[r2SCAN + harmonic transition-state theory] tetragonal molybdenum disilicide [I4/mmm], diffusion of interstitial O, in the slowest direction, along [001] (remark: not checked against measurements): log10 of the diffusion coefficient in m²/s at 100 °C = -18.2, log10 of the diffusion coefficient in m²/s at 400 °C = -12.8, log10 of the diffusion coefficient in m²/s at 800 °C = -10.4, apparent activation energy of the diffusion coefficient at 400 °C = 0.89 eV, base-10 logarithm of the Arrhenius prefactor for diffusion in m²/s at 400 °C = -6.2
[PBEsol ΔSCF on r2SCAN+rVV10 geometries] hydroxylated (0001)-oriented α-Al₂O₃ slab with 5.1 singly coordinated and 5.1 bridging OH groups per nm², Cl atom (in BCl2; bonded to B; one of 2 alike) of reacted BCl3 (split into BCl2 (on O) and Cl (on Al)), coverage 0.73 per nm² (remark: not checked against measurements; other products may be lower): Cl 2p3/2 binding energy shift relative to Cl bonded to B in gas-phase BCl₃ = -2.03 eV
[PBEsol on HSE06 geometries] cubic Y2O3 [Ia-3], Al on Y's site next to interstitial O, charge +1, spin 1/2, on the Y site with 6 O at a mean 2.28 Å, about C1 symmetry, nucleus: Y with 6 O at 2.22 to 2.36 Å, 2.32 Å from the atom with the most spin (remark: this charge is never the stable one; the isotropic part lacks core polarization): isotropic part of the ⁸⁹Y hyperfine tensor = 4.15 MHz, ⁸⁹Y dipolar hyperfine coupling constant T (A∥ = A_iso + 2T) = 0.08 MHz
[r²SCAN] Pt-for-W substitution in amorphous W₂C, mean over sites (remark: a learned potential made the glass): net atomic charge of Pt from Bader analysis = -0.69 e, Bader region volume of the Pt atom = 17.6 Å^3, Pt magmom = 0 μ_B, NN distance around Pt = 2.22 angstrom